DFT results

bixbyite yttria, Hf substituting for Y next to N substituting for O, charge state +1, C1 symmetry / RPBE at r2SCAN's lattice / bond length N-Hf (at the defect): 2.128 Å
gas-phase DI channel e⁻ + Sn(O)H → 2e⁻ + SnH⁺ + O / CCSD(T)//ωB97X-D3(BJ) (remark: not checked against measurements) / thermochemical threshold energy at 0 K: 10.86 eV
gas-phase ligand exchange Si(CH3)3(N(CH3)2) + Zn(C2H5)2 → Si(CH2CH3)(CH3)3 + Zn(N(CH3)2)(C2H5) / transition-state theory with Eckart tunneling on PW6B95-D3(BJ)//ωB97X-D3(BJ) (remark: not checked against measurements) / log10 of the rate constant in cm³ molecule⁻¹ s⁻¹ (100 °C, high-pressure limit): -34.6 / log10 of the rate constant in cm³ molecule⁻¹ s⁻¹ (200 °C, high-pressure limit): -31.0 / log10 of the rate constant in cm³ molecule⁻¹ s⁻¹ (300 °C, high-pressure limit): -28.6 / log10 of the rate constant in cm³ molecule⁻¹ s⁻¹ (400 °C, high-pressure limit): -26.9
gas-phase cleavage of RuF₂(CO)₂⁺ into RuF₂(CO) and CO with charge retention on CO / ωB97M-V//ωB97X-D3(BJ) (remark: not checked against measurements) / dissociation energy at 0 K: 6.39 eV
product-side complex on the gas-phase ligand-exchange pathway from Al(CH₃)₂Cl + AlI₃ to Al(CH₃)ClI + Al(CH₃)I₂, in the singlet electronic state / PW6B95-D3(BJ)//ωB97X-D3(BJ) (remark: not checked against measurements) / enthalpy at 298 K relative to the separated reactants: -129.8 kJ/mol
amorphous phase of InGaZnO₄ (3 K/ps quench), O atom (bonded to 1 In, 1 Ga and 2 Zn at 1.92 to 2.31 Å), no defects, quench #2 / r2SCAN with semicore states (remark: such values missed their lab check; a learned potential made the glass) / quadrupole coupling C_Q of ¹⁷O: 1.76 MHz
gas-phase dissociation HfCpCl⁺ → HfCp + Cl⁺ / ωB97M-V//ωB97X-D3(BJ) (remark: not checked against measurements) / dissociation energy at 0 K: 11.92 eV
adlayer of tmeda on Si-terminated NiSi2(111), 1.15 nm² cell, tmeda: tetramethylethylenediamine / RPBE//rev-vdW-DF2 (remark: not checked against measurements; lies above a mixture of thinner and denser layers in rev-vdW-DF2) / mean adsorption energy per adsorbate (negative if bound) (1.7 per nm²): 0.04 eV
reaction TaH3(Cp)* → TaH3* + (Cp)* on N-terminated ε-TaN(10-11) / harmonic transition-state theory on RPBE//rev-vdW-DF2 (remark: a much lower path may exist; DFT didn't follow the whole path) / log10 of the forward rate constant in s⁻¹ (200 °C): -8.4 / log10 of the forward rate constant in s⁻¹ (300 °C): -4.6 / log10 of the forward rate constant in s⁻¹ (400 °C): -1.9 / log10 of the backward rate constant in s⁻¹ (300 °C, per site at unit coverages): 6.4
bare TiSi₂(001) in the C54 phase, tricarbonyl(trimethylenemethane)ruthenium adsorbed on a full inhibitor layer of butanethiol (bound by BuSH → C4H9S* + H*; 5.1 per nm²), supercell area 1.57 nm², p_gas = 10 Pa / transition-state theory on r2SCAN+rVV10 (remark: not checked against measurements; the slab has a lower form; with estimated vibrations) / log10 of the equilibrium fractional coverage by the intact molecule, ignoring reactions (250 °C): -10.4
N₂O on an unpassivated Ge(100) wafer surface, p(2×2) with buckled dimers, coverage 0.78 per nm², reacted: split into N2 (unbound) and O (on Ge), 1 N-O bond opened / RPBE-D3//r2SCAN+rVV10 (remark: the same calculation in r2SCAN+rVV10 missed its lab check; other products may be lower) / reactive adsorption energy from the gas (negative if exothermic): -2.73 eV
AlB₂ (aluminum diboride) [P6/mmm, No. 191] / RPBE + Boltzmann transport (remark: the same calculation in r2SCAN missed its lab check) / electron mean free path at 295 K, as ρλ over the phonon-limited resistivity (along a): 26.9 nm / electron mean free path at 295 K, as ρλ over the phonon-limited resistivity (along c): 18.8 nm / current-weighted electron mean free path at 295 K (along a): 29.3 nm / current-weighted electron mean free path at 295 K (along c): 23.7 nm